Simulation summary

Calculations on HgGe2S2 [R-3m] with r2SCAN+rVV10 shifted to the HSE06 gap yield a calculated onset above band gap of 0.70 eV, an onset of direct absorption at 10 per μm of 1.62 eV, a direct absorption at 589 nm of 33 per μm and an efficiency of an ideal solar cell 0.5 μm thick by direct absorption of 7.9 %.

Calculations on La4NiO8 [Cmmm] with r2SCAN+U shifted to the HSE06 gap yield a calculated onset above band gap of 0.17 eV, an onset of direct absorption at 10 per μm of 2.76 eV, a direct absorption at 589 nm of 0.00 per μm and an efficiency of an ideal solar cell 0.5 μm thick by direct absorption of 14.8 %.

Calculations on CaBiCuS3 [P21/m] with r2SCAN shifted to the HSE06 gap yield a calculated onset above band gap of 0.42 eV, an onset of direct absorption at 10 per μm of 3.09 eV, a direct absorption at 589 nm of 0.19 per μm and an efficiency of an ideal solar cell 0.5 μm thick by direct absorption of 12.2 %.

With r2SCAN+rVV10 shifted to the HSE06 gap, we obtain for BaYTe2F [P4/mmm] a calculated onset above band gap of 0.59 eV, an onset of direct absorption at 10 per μm of 2.66 eV, a direct absorption at 589 nm of 1.7 per μm and an efficiency of an ideal solar cell 0.5 μm thick by direct absorption of 14.1 %.

Calculations on CrTeBr [P3m1] with r2SCAN+rVV10 shifted to the HSE06 gap yield a calculated onset above band gap of 1.21 eV, an onset of direct absorption at 10 per μm of 2.33 eV, a direct absorption at 589 nm of 0.00 per μm and an efficiency of an ideal solar cell 0.5 μm thick by direct absorption of 6.4 %.

Calculations on LuBiSe3 [R3m] with r2SCAN shifted to the HSE06 gap + SOC yield a calculated onset above band gap of 0.03 eV, an onset of direct absorption at 10 per μm of 1.67 eV, a direct absorption at 589 nm of 15 per μm and an efficiency of an ideal solar cell 0.5 μm thick by direct absorption of 22.8 %.

Calculations on CrNbVO6 [P42nm] with r2SCAN+U shifted to the HSE06 gap yield a calculated onset above band gap of 0.25 eV, an onset of direct absorption at 10 per μm of 2.73 eV, a direct absorption at 589 nm of 0.00 per μm and an efficiency of an ideal solar cell 0.5 μm thick by direct absorption of 11.8 %.

With r2SCAN shifted to the HSE06 gap, we obtain for CsTlIrF6 [P312] a calculated onset above band gap of 0.00 eV, an onset of direct absorption at 10 per μm of 1.96 eV, a direct absorption at 589 nm of 1.1 per μm and an efficiency of an ideal solar cell 0.5 μm thick by direct absorption of 10.5 %.